First-principles data

Task: estimate the MACE-MPA-0 (machine-learned potential) result for Pt3NiGeSi3 (Pm, #6) (biaxially strained by -1.6% in the (001) plane).
Answer: energy relative to the unstrained structure 5.613 meV per atom and average in-plane stress (tensile positive) -3.832 GPa

Task: estimate the RPBE result for CsRbF2 (R-3m, #166).
Answer: formation energy per atom -2.55 eV per atom

Q: What does DFT-PBE give for LiCo6P4 (P-6m2, #187) (biaxially strained by -2% in the (11-20) plane)?
A: The (11-20) out-of-plane strain is 1.574 %.

Q: What does MACE-MPA-0 (machine-learned potential) give for TaCo2Cu (P3m1, #156)?
A: The Hill shear modulus is 42.61 GPa, the VRH-averaged elastic modulus E is 116.2 GPa, the single-crystal elastic constant C11 is 227.6 GPa, the single-crystal elastic constant C12 is 160.2 GPa, the single-crystal elastic constant C13 is 68.86 GPa and the single-crystal elastic constant C33 is 239.5 GPa.

Q: What does DFT-PBE give for a nanosheet of InSe (uniaxial strain of -1.6% in the sheet plane, transverse to the shortest primitive vector)?
A: The average nearest-neighbour interatomic distance is 2.671 Å, the thickness excluding van der Waals radii is 5.399 Å, the shortest Se–neighbor distance in the first coordination shell is 2.671 Å, the maximum distance from Se to its first-shell neighbors is 2.681 Å and the resulting in-plane strain in the transverse direction is 0.468 %.

Q: What does DFT (LDA) give for a nanosheet of NbSSe (strained -3% along both in-plane axes)?
A: The calculated E_g is 0.00 eV.

Task: estimate the HSE06@PBE result for BiSbSe3 (Cc, #9).
Answer: calculated minimum direct band gap 1.609 eV

Q: What does SevenNet-0 (machine-learned potential) give for BaSnTi2O6 (Pmm2, #25) (remark: without LO-TO splitting)?
A: The highest optical phonon frequency at Γ is 759 cm^-1.